Task: estimate the HSE06 hybrid DFT result for monoclinic CsF4Mo (space group P2_1/c).
Answer: calculated E_g^dir 4.04 eV

Task: estimate the r2SCAN with the gap of HSE06, with independent particles result for monoclinic Cl2HP5Pt5S5 (space group Cc).
Answer: thin-film extinction coefficient (k) at λ = 248 nm 1.66 and n (film, λ = 248 nm) 2.74

Q: What does r2SCAN meta-GGA give for the (01-12) surface of CaTiSiF2 (space group P3m1) (remark: perhaps lowered by a distortion)?
A: The γ_surf is 0.60 J m⁻².

Q: What does r2SCAN meta-GGA give for monoclinic AgIr3O8 (space group C2/m) (nonmagnetic calculation)?
A: The formation enthalpy is -0.71 eV per atom.